First-principles data

Task: estimate the r²SCAN result for CaAg2In (Fm-3m).
Answer: average volume per atom 21 A^3/atom

Q: What does r²SCAN give for a substitutional Hf impurity at the vanadium site in Al<sub>2</sub>VB<sub>2</sub>O<sub>7</sub> (No. 155) (1 out of 4)?
A: The calculated maximum gap around the Fermi energy is 1.420 eV.

Q: What does GGA-PBEsol give for ordered InGa0.5Al0.5S3 (C2/c, no. 15)?
A: The average volume per atom is 22 A^3/atom.

Q: What does mBEEF give for SnGe<sub>4</sub>Se<sub>3</sub>Te<sub>2</sub> (No. 1)?
A: The calculated maximum gap around the Fermi energy is 0.375 eV and the calculated HOMO-LUMO gap is 0.375 eV.

Task: estimate the r²SCAN+D3(BJ) result for a freestanding sheet of NbTaCSe<sub>2</sub> (No. 156) (3 monolayers).
Answer: mean nearest-neighbor separation 2.386 Å, distance between the outermost atomic planes 23.96 Å and mean interlayer distance 9.045 Å

Task: estimate the r²SCAN result for a substitutional Sn impurity at the Al site in Al<sub>2</sub>Co<sub>3</sub>Mo<sub>3</sub> (No. 155) (1 out of 8).
Answer: density of electronic states g(E) within roughly 0.4 eV on either side of the Fermi level 0.870 states/eV per atom

Q: What does BEEF-vdW give for Pt<sub>3</sub>IrNb<sub>4</sub>Ca<sub>2</sub> (No. 38) (remark: doubtful: it relaxed to a cell whose proportions differ from the given one's by over 8%)?
A: The density of electronic states g(E) within roughly 0.4 eV on either side of the Fermi level is 1.071 states/eV per atom and the mixing energy relative to CaNb<sub>2</sub>Ir<sub>2</sub> and CaNb<sub>2</sub>Pt<sub>2</sub> in the I4/mmm structure is 25.09 meV/atom.

Task: estimate the HSE result for AuCu<sub>3</sub>Ba<sub>2</sub>P<sub>8</sub> (No. 5) (remark: doubtful: it includes the strain energy of another functional's geometry).
Answer: mixing energy relative to BaAu<sub>2</sub>P<sub>4</sub> and BaCu<sub>2</sub>P<sub>4</sub> in the Fddd structure -0.391 meV/atom

Task: estimate the HISS result for a film, in (100) orientation, of Cu<sub>2</sub>SrAs<sub>2</sub> (thickness t ≈ 11 Å (ordered-cell indices), Ag substitution at the outermost Cu sites).
Answer: workfunction 4.1 eV

Task: estimate the LDA+U result for a substitutional Si impurity at the Mg site in geikielite (magnesium titanate) (1 out of 8).
Answer: net magnetic moment of the simulation cell (spin only) 2 μ_B and largest atomic spin magnetic moment 0.359 μ_B

Q: What does GGA-PBEsol give for Sn<sub>2</sub>Sc<sub>6</sub>Si (10-10) (No. 189) (film 19.9 angstroms in thickness)?
A: The surface energy γ is 1.4 J/m².

Q: What does HSE give for a substitutional Pt impurity at the Cu site in Cu<sub>2</sub>LaMgSi<sub>2</sub> (No. 12) (1 out of 8)?
A: The density of electronic states g(E) within roughly 0.4 eV on either side of the Fermi level is 0.299 states/eV per atom.

Q: What does TASK give for Ba<sub>2</sub>Se<sub>3</sub> (010) (No. 2) (film 4.9 angstroms in thickness)?
A: The CBM depth below vacuum is 1.1 eV.

Task: estimate the r²SCAN result for Nb3V3IrAu (R3).
Answer: bulk modulus B 218 GPa

Q: What does r²SCAN give for a Gd substitutional in vanadium (No. 229) (1 out of 32) (remark: doubtful)?
A: The spin polarization near the Fermi level is -3.04 %, the net magnetic moment of the simulation cell (spin only) is 9.88 μ_B and the largest atomic spin magnetic moment is 7.332 μ_B.

Task: estimate the r²SCAN result for a neutral Al-on-Y antisite in Y2Ga3Al3 (Pmmm) (32-atom cell).
Answer: density of electronic states g(E) within roughly 0.4 eV on either side of the Fermi level 0.366 states/eV per atom

Task: estimate the PBE0-1/3 result for a neutral Sc monovacancy (site 2 of 3) in AlInSc<sub>6</sub>N<sub>8</sub> (No. 111) (cell size N<sub>atoms</sub> = 32) (remark: doubtful).
Answer: net magnetic moment of the simulation cell (spin only) 0.500 μ_B and largest atomic spin magnetic moment 0.075 μ_B

Task: estimate the HSE result for MgCd5S2Se4 (Cm).
Answer: mean bond length at the Cd site for 4-fold coordination 2.629 Å

Task: estimate the GAM result for a film, in (10-10) orientation, of Ag<sub>6</sub>CaSr<sub>2</sub> (t<sub>film</sub> ≈ 7 Å, surface ∥ parent {11-20}_hex) (remark: doubtful).
Answer: density of electronic states g(E) within roughly 0.2 eV on either side of the Fermi level 0.406 states/eV per atom

Task: estimate the BEEF-vdW result for Cd substituting for Pd (next to 7 Au, 3 Cu and 2 Pd) in Pd2Au2Cu (C2/m) (25% Cd).
Answer: density of electronic states g(E) within roughly 0.4 eV on either side of the Fermi level 0.365 states/eV per atom

Q: What does r²SCAN+SOC give for a neutral C vacancy (site 2 of 3) in TaNb4C5 (R-3m) (40-atom cell, from the pure elements) (remark: doubtful: it includes the strain energy of another functional's geometry)?
A: The energy of formation is 0.4 eV.

Q: What does HSE give for the (11-20) surface of MgLa2HfO6 (R-3) (5.7 Å film)?
A: The mean nearest-neighbor separation is 2.058 Å, the film thickness (nucleus to nucleus) is 5.069 Å and the minimum distance between any two atoms is 1.948 Å.

Q: What does WC give for Al<sub>12</sub>Cr (001) (No. 204) (film 11.2 angstroms in thickness) (remark: doubtful: it includes the strain energy of another functional's geometry)?
A: The surface energy γ is 1.3 J/m².

Task: estimate the vdW-DF-cx result for InTi<sub>3</sub>N (No. 12).
Answer: density of electronic states g(E) within roughly 0.2 eV on either side of the Fermi level 0.671 states/eV per atom